We ran r2SCAN meta-GGA on Gd3BiO7 [P-1] and found that its electron effective mass at 32° from the b axis is 0.72 mₑ, its effective mass m_n* for electrons 28° away from the a axis is 0.86 mₑ and its electron effective mass at 42° from the normal to the ac plane is 1.0 mₑ. When alpha-CaAlF5 is calculated with r2SCAN meta-GGA, the compression modulus is 86 GPa.